First-principles data

compound, theory, remark, result
4H-SiC(000-1) covered by ZrBi, r2SCAN, -, interfacial energy γ 1.48 J m⁻²
cubic NbRuSb(110) with a rhombohedral Bi(01-12) overlayer, r2SCAN+rVV10, -, shortest interfacial contact distance 2.71 Å; potential step due to the interface dipole -0.14 eV
"F-43m CuBr(100) on P-4m2 Ga2AsP(001) [zincblende (100)], fit 4", r2SCAN+rVV10 with dielectric-dependent hybrid r2SCAN band edges, not checked against measurements, VBM of CuBr relative to Ga2AsP -0.14 eV; CBM of CuBr relative to Ga2AsP 0.69 eV
O-terminated diamond(001) covered by Hf2Si, r2SCAN, -, interfacial energy γ -3.83 J m⁻²